According to PBEsol, Sn-doped t-ZrO2 (P42/nmc, 6.25% Sn on cation sites) (on a (111) polar-phase template at +2% epitaxial strain, in its own energetically favored orientation, one Zr30Sn2O64 quasirandom configuration) (remark: not checked against measurements; the tetragonal cell is distorted, and is tetragonal only on average) has a calculated band gap (counting any defect levels) of 3.98 eV.

At the HSE06 on r2SCAN+rVV10 geometries level, wz-AlN:Mg,Zr with 16.7% Mg and 16.7% Zr as percentages of all cation sites ((0001) film under +1% biaxial strain, one quasirandom Al32Mg8Zr8N48 supercell, lowest of the unconstrained polarization-reversal paths found, 48 f.u. reversed) shows a calculated band gap (at the transition state) of 2.92 eV.

At the r²SCAN level, HfO2 (polar orthorhombic Pca2₁) doped with Y on 6.25% of the cation sublattice and charge-balanced by vacancies on 1.56% of O sites (on a (111) polar-phase template at -2% epitaxial strain, in its own energetically favored orientation, one Hf30Y2O63 quasirandom configuration) (remark: not checked against measurements) shows a calculated band gap (counting any defect levels) of 3.86 eV.

At the HSE06 level, Ca-doped, O-deficient Pca2_1 HfO2 with Ca on 3.12% of cation sites and O vacancies on 1.56% (charge-compensating) plus 1.56% (uncompensated) of the O sites (cell and ions relaxed to zero stress, single Hf31CaO62 SQS cell) (remark: not checked against measurements) shows a calculated band gap (counting any defect levels) of 2.57 eV.

At the LDA level, zb-GaN:Be,Sn with Be on 12.5% and Sn on 12.5% of cation sites (cell and ions relaxed to zero stress, single Ga36Be6Sn6N48 SQS cell) (remark: the same calculation in HSE06 missed its lab check) shows a calculated band gap (counting any defect levels) of 1.47 eV.

At the rev-vdW-DF2 with spin-orbit coupling level, monolayer SnSe2 on a polar monolayer of α-In2Se3-type Al2Se3 (1×1 on 1×1 cells, the polar layer strained to fit, the polar layer's dipole away from SnSe2, which lies on its sixfold side) (remark: not checked against measurements) shows a calculated band gap of 0.68 eV.

At the DD-PBE0 on r2SCAN+rVV10 geometries level, C-doped SrZrO3 perovskite (1 C replacing Zr per 8 f.u.) (P1, zero stress) (remark: not checked against measurements) shows a calculated band gap of 6.05 eV.

At the HSE06 on r2SCAN+rVV10 geometries level, polar orthorhombic (Pca21) Hf0.5Zr0.5O2 with Ti on 12.5% of the cation sites (clamped to the polar phase's (001) plane at 0% biaxial strain, in its own lowest orientation, one quasi-random Hf14Zr14Ti4O64 cell) (remark: not checked against measurements) shows a calculated band gap (counting any defect levels) of 4.61 eV.

At the HSE06 on r2SCAN+rVV10 geometries level, a bilayer of ZrSSe (Se-Zr-S from the bottom) on ZrSSe (S-Zr-Se from the bottom) in AbC BcA stacking (stacking sequence read from the bottom up, capital letters denote anions) (remark: not checked against measurements) shows a calculated band gap of 1.36 eV.

At the HSE06 on r2SCAN+rVV10 geometries level, antipolar orthorhombic (Pbca) ZrO2 (clamped to the polar phase's (101) plane at +3% biaxial strain, in its own lowest orientation) (remark: not checked against measurements) shows a calculated band gap of 5.27 eV.

According to r2SCAN+rVV10, (In, F) co-substituted perovskite CaTiO3 (1 In on Ti sites and 1 F on O sites per 8 formula units) (lowest-energy configuration found, zero stress, space group P1) (remark: not checked against measurements) has a calculated band gap of 2.71 eV.

According to DD-PBE0 on r2SCAN+rVV10 geometries, 8-formula-unit perovskite SrHfO3 supercell with 1 Bi_Sr and 1 K_Sr (most stable of the arrangements considered, mechanically free, symmetry Pm) (remark: not checked against measurements) has a calculated band gap of 6.09 eV.

At the HSE06 on r2SCAN+rVV10 geometries level, ZrO2 (polar orthorhombic Pca2₁) doped with Be on 3.12% of the cation sublattice and charge-balanced by vacancies on 1.56% of O sites ((001) film, 0% biaxial strain, Zr31BeO63 SQS cell, homogeneous polarization switching via the tetragonal phase) shows a calculated band gap (at the transition state) of 5.58 eV.

At the HSE06 on r2SCAN+rVV10 geometries level, wz-GaN:Ca,Hf with 8.33% Ca and 8.33% Hf as percentages of all cation sites ((0001) film under +2% biaxial strain, one quasirandom Ga40Ca4Hf4N48 supercell, lowest of the unconstrained polarization-reversal paths found, 48 f.u. reversed) shows a calculated band gap (at the transition state) of 2.66 eV.

According to PBEsol, antipolar o-Hf0.5Zr0.5O2 (Pbca) containing 6.25% La and 6.25% Gd on a cation basis plus compensating V_O on 3.12% of the O sublattice (cell and ions relaxed to zero stress, single Hf14Zr14La2Gd2O62 SQS cell) (remark: not checked against measurements; 4f levels left out) has a calculated band gap (counting any defect levels) of 3.69 eV.

According to HSE06, P21/c ZrO2 with 9.38% of the cations replaced by La and 9.38% by V (cell and ions relaxed to zero stress, single Zr26La3V3O64 SQS cell) (remark: not checked against measurements) has a calculated band gap (counting any defect levels) of 3.80 eV.

At the HSE06 on r2SCAN+rVV10 geometries level, an antiparallel bilayer of MoGe2N4 in AbBcBbA CbBaBbC stacking (sites lettered from the bottom, anions in capitals) (remark: not checked against measurements) shows a calculated band gap of 1.37 eV.

At the HSE06 on r2SCAN+rVV10 geometries level, polar orthorhombic (Pca21) Hf0.5Zr0.5O2 with Sc on 12.5% of the cation sites and compensating vacancies on 3.12% of the O sites (clamped to the polar phase's (001) plane at +2% biaxial strain, in its own lowest orientation, one quasi-random Hf14Zr14Sc4O62 cell) (remark: not checked against measurements) shows a calculated band gap (counting any defect levels) of 5.18 eV.

According to HSE06 on r2SCAN+rVV10 geometries, (Sr, Hf) co-substituted perovskite BaTiO3 (1 Sr on Ba sites and 1 Hf on Ti sites per 8 formula units) (single SQS, zero stress, space group R3m) (remark: not checked against measurements) has a calculated band gap of 3.96 eV.

At the HSE06 on r2SCAN+rVV10 geometries level, rock-salt MgO with 4 B for Mg and 2 Mg vacancies in 16 formula units (lowest arrangement found, stress-free, space group Cm) (remark: not checked against measurements; the rock-salt cell is partly reconstructed) shows a calculated band gap of 6.23 eV.

According to LDA, ZnO in the flat-layer P6_3/mmc-type hexagonal structure (planarity imposed), cation sites 2.08% occupied by Si and 2.08% vacant for charge neutrality (cell and ions relaxed to zero stress, single Zn46SiO48 SQS cell) (remark: the same calculation in HSE06 missed its lab check) has a calculated band gap (counting any defect levels) of 0.80 eV.

According to HSE06 on r2SCAN+rVV10 geometries, (Hf, C)-codoped zb-Al0.75Sc0.25N (Hf on 4.17% of cation sites, C on 4.17% of anion sites) (cell and ions relaxed to zero stress, single Al34Sc12Hf2C2N46 SQS cell) (remark: this method missed its lab check) has a calculated band gap (counting any defect levels) of 3.24 eV.

According to HSE06 on r2SCAN+rVV10 geometries, wz-GaN:Sr,Zr with 4.17% Sr and 4.17% Zr as percentages of all cation sites (cell and ions relaxed to zero stress, single Ga44Sr2Zr2N48 SQS cell) (remark: this method missed its lab check) has a calculated band gap (counting any defect levels) of 2.91 eV.

According to HSE06 on r2SCAN+rVV10 geometries, a bilayer of PtSSe (Se-Pt-S from the bottom) on H-MoTe2 in AbA BaC stacking (stacking listed bottom to top, anions in uppercase, layers strained to a common in-plane lattice constant) (remark: not checked against measurements) has a calculated band gap of 1.37 eV.

According to HSE06 on r2SCAN+rVV10 geometries, wz-GaN:Li,Zr with 12.5% Li and 25% Zr as percentages of all cation sites (cell and ions relaxed to zero stress, single Ga30Zr12Li6N48 SQS cell) (remark: this method missed its lab check) has a calculated band gap (counting any defect levels) of 2.72 eV.

According to HSE06 on r2SCAN+rVV10 geometries, polar orthorhombic (Pca21) Hf0.5Zr0.5O2 with Lu on 6.25% of the cation sites and compensating vacancies on 1.56% of the O sites ((001) film at 0% biaxial strain, one quasi-random Hf15Zr15Lu2O63 cell, uniform polarization reversal with the polar and spacer layers swapping roles) has a calculated band gap (at the transition state) of 5.29 eV.

According to HSE06 on r2SCAN+rVV10 geometries, AlN in the flat-layer P6_3/mmc-type hexagonal structure (planarity imposed), cation sites 6.25% occupied by Zr and 2.08% vacant for charge neutrality (ε_xx = ε_yy = +3% referred to the wurtzite phase's (0001) plane, one SQS realization, Al44Zr3N48) (remark: this method missed its lab check) has a calculated band gap (counting any defect levels) of 3.77 eV.

At the HSE06 on r2SCAN+rVV10 geometries level, Ruddlesden-Popper Sr4Zr3O10 ((001) film at 0% biaxial strain, space group P21/c) (remark: not checked against measurements; the Ruddlesden-Popper cell can't hold tilts that may lower it) shows a calculated band gap of 5.36 eV.

According to HSE06 on r2SCAN+rVV10 geometries, antipolar orthorhombic Pbca Hf0.5Zr0.5O2 with a magnesium cation fraction of 6.25% and a compensating oxygen-vacancy concentration of 3.12% of O sites (on a (111) polar-phase template at -2% epitaxial strain, in its own energetically favored orientation, one Hf15Zr15Mg2O62 quasirandom configuration) (remark: not checked against measurements) has a calculated band gap (counting any defect levels) of 5.29 eV.

At the HSE06 on r2SCAN+rVV10 geometries level, wurtzite AlN alloyed with Ti at 2.08% of the metal sites and C at 2.08% of the non-metal sites (cell and ions relaxed to zero stress, single Al47TiCN47 SQS cell) (remark: this method missed its lab check) shows a calculated band gap (counting any defect levels) of 4.99 eV.

According to HSE06, polar orthorhombic (Pca21) Hf0.5Zr0.5O2 with Al on 3.12% of the cation sites and H on 1.56% of the anion sites (stress-free, one quasi-random Zr16Hf15AlO63H cell) (remark: not checked against measurements) has a calculated band gap (counting any defect levels) of 5.64 eV.

According to HSE06 on r2SCAN+rVV10 geometries, HfO2 (polar orthorhombic Pca2₁) doped with Gd on 6.25% of the cation sublattice and charge-balanced by vacancies on 1.56% of O sites (on a (001) polar-phase template at -3% epitaxial strain, in its own energetically favored orientation, one Hf30Gd2O63 quasirandom configuration) (remark: not checked against measurements; 4f levels left out) has a calculated band gap (counting any defect levels) of 4.96 eV.